According to PET-OMat-S (machine-learned potential), HfAl in P4/mmm, #123 has a bulk modulus of 105 GPa. At the GGA-PBEsol level, Cu2O in Pn-3m shows a bulk modulus of 131 GPa. Experiment gives Cu2O (Pn-3m) a bulk modulus of 105 GPa. At the SevenNet-l3i5 (machine-learned potential) level, Ba2NbRuO6 in Fm-3m shows a bulk modulus of 166 GPa. At the PBE+D3(BJ) level, SnHfS2Se2 in P3m1 shows a bulk modulus of 35 GPa.